{"compound": "diamond cubic silicon", "system": "complex formed by a substitutional tin atom and a substitutional selenium atom (Sn_Si–Se_Si), charge +1, spin 1/2, about C3v symmetry, nucleus: Se with 3 Si at 2.51 Å and 1 Sn at 2.71 Å, part of the defect, 2.51 Å from the atom with the most spin", "method": "r2SCAN on HSE06 geometries", "remark": "probably depends on the cell's size; the isotropic part lacks core polarization; in a test radical the isotropic part was over 25% off the all-electron value", "Fermi contact hyperfine parameter a of ⁷⁷Se [MHz]": 1538, "⁷⁷Se anisotropic HFCC A_dip (A∥ = A_iso + 2A_dip) [MHz]": 9.37}